First-principles data

Compound; Space group; System; Method; Remark; Result; measured
Ta5Re2Se2; I4/mmm; -; rev-vdW-DF2; -; calculated energy gap 0.0 eV; -
Cu3Ta7O19; P6_3/m; spin-paired calculation; r2SCAN; -; heat of formation -2.7 eV per atom; -
CsNa4LiLu10O18; C2/m; -; HSE06; -; calculated energy gap 5.6 eV; -
Zr6GeN2Te; Pmmn; -; r2SCAN; -; "crystal density 7.34 g/cc; energy relative to competing phases 19 meV atom⁻¹; crystal binding energy relative to isolated atoms 6.24 eV per atom; density of states at the Fermi level 0.31 per eV per atom"; -
Dy2O3; P4_2/nmc; -; HSE06; 4f levels left out; calculated energy gap 5.0 eV; Dy2O3 (Ia-3): band gap = 4.9 eV
Ti2BC; Cmcm; -; LDA; -; "shear modulus G 177 GPa; modulus of elasticity 427 GPa"; -
olivine-type CaYGaO4; Pnma; -; HSE06; -; average volume per atom 14 Å³/atom; -
LaI2Cl (010); Cmcm; -; r2SCAN+rVV10; -; ionization energy 6.8 eV; -
Na2MgSbBr; P-3m1; -; optB86b-vdW; -; heat of formation -0.9 eV per atom; -
ZnTaO3; P-1; -; HSE06; -; calculated energy gap 2.7 eV; -
Re2OsCu; Cmcm; -; r2SCAN; -; "crystal density 18.98 g/cc; crystal binding energy relative to isolated atoms 6.60 eV per atom; density of states at the Fermi level 0.648 per eV per atom"; -
Nd7VO4Se8 (010); Pbam; -; r2SCAN; -; adsorption energy of the undissociated CH4 molecule with the r²SCAN meta-GGA -0.28 eV; -
Ba2InN (151); Cmcm; -; r2SCAN+rVV10; -; vacuum work function 1.8 eV; -
Y3O2; P6_3/mmc; -; r2SCAN; -; bulk modulus B_0 74 GPa; -
CsFeGe2O6; I4_1/a; -; r2SCAN+U; -; bulk modulus B_0 36 GPa; -
YNi2Cu3; P6/mmm; -; r2SCAN; -; "crystal density 7.92 g/cc; energy relative to competing phases -2 meV atom⁻¹; crystal binding energy relative to isolated atoms 4.43 eV per atom; density of states at the Fermi level 0.35 per eV per atom"; -
Li7Hf14N18 (001); C2/m; sites: 1; RPA, on RPBE's structures; -; CO adsorption energy (RPA) -0.21 eV; -
Ag2HgSnTe4; I-4; -; r2SCAN+rVV10; -; "shear modulus G 13 GPa; modulus of elasticity 35 GPa"; -
Zn9O8(OH)F; P21; -; HSE06+D3; -; "calculated minimum direct band gap 2.62 eV; crystal density 5.50 g/cc; energy relative to competing phases 33 meV atom⁻¹"; -
LiBaCuSnS4; I-4; -; r2SCAN+rVV10; -; total magnetic moment per atom 0.0 μB per atom; -
HfNi4Cu; F-43m; -; r2SCAN; -; bulk modulus B_0 202 GPa; -
LiGeTaO5; P2_1/c; -; r2SCAN; -; bulk modulus B_0 116 GPa; -
PdPt2Cu; Cmmm; (001) surface; r2SCAN; -; vacuum work function 5.1 eV; -
Mn2Co3Pd7; P-3m1; -; r2SCAN; -; "shear modulus G 62 GPa; modulus of elasticity 163 GPa"; -
Li2Y14SnSi15; Pmm2; -; r2SCAN; -; "shear modulus G 60 GPa; modulus of elasticity 144 GPa"; -
GeSiB5; P21/c; -; r2SCAN; -; average volume per atom 11 Å³/atom; -
Sr2PbBi2Si3O12; P-1; -; r2SCAN; -; calculated energy gap 3.1 eV; -
Ta6In3C4 (0001); P-3m1; -; RPBE; -; CO adsorption energy (RPBE) -0.06 eV; -
CdSnF6; P4_2/n; -; r2SCAN+rVV10; -; bulk modulus B_0 23 GPa; -
BaZnO2; P3121; -; HSE06; -; heat of formation -2.1 eV per atom; -
Zn3Se2S (310); Cmc2_1; -; r2SCAN+rVV10; -; surface formation energy 0.6 J/m²; -
MnCoPt2 (001); P2/m; slab: large; the study of adsorption in BEEF-vdW (on RPBE's structures); -; BEEF-vdW ensemble spread of the O* binding energy 0.22 eV; -